Simulation summary

the third intermediate in the aqueous cleavage of the Ge-N bond of GeF3-NH2 (a cluster model of the oxidised surface of a nitride of Ge) by acid hydrolysis with H3O⁺, 3 further explicit waters, etchant at 1 mol/L, associative path; at this point: adduct
functional: ωB97M-V/SMD//B3LYP-D4
Wiberg bond index (WBI) for the Ge-N bond to the departing group: 0.52
IAO charge on the central Ge atom: 1.84 e
q_IAO(leaving N): -0.74 e

third intermediate in the aqueous cleavage of the Ge-N bond of GeF3-NHGe(OH)3 (a cluster model of the oxidised surface of a nitride of Ge) by water, 3 further explicit waters, in pure water, associative path; at this point: adduct
functional: ωB97M-V/SMD//B3LYP-D4
Wiberg bond index (WBI) for the Ge-N bond to the departing group: 0.59
IAO charge on the central Ge atom: 1.86 e
q_IAO(leaving N): -0.90 e
Wiberg bond index of the newly formed Ge–O bond: 0.76